crystal; symmetry; system; method; remark; result
fluorite CaF2; -; under +3.38% shear between [001] and [110]; r2SCAN meta-GGA; -; lowest optical phonon frequency at Γ (imaginary shown as negative) 246.0 cm-1
Ca2Ni3As; R-3m; -; optB88-vdW; doubtful: it includes the strain energy of another functional's geometry; heat of formation -0.47 eV atom⁻¹